First-principles data

AuInS2 (R-3m) by LAK => effective mass of electrons 0.24 mₑ
CsKSe (P42/mmc) by revM11 => calculated E_g 5.83 eV